Simulation summary

| formula | system | functional | remark | segregation energy from its most stable form, off the lattice sites beside an empty Cu site, in bulk CuAl2 (negative if bound) (most stable site) [eV] |
|---|---|---|---|---|
| Cl substituting for Cu at the Σ5 (310)[001] symmetric tilt grain boundary in θ-CuAl2 | one solute atom per 0.91 nm² | r²SCAN | not checked against measurements; the solute relaxes over 1 Å off that site | -0.62 |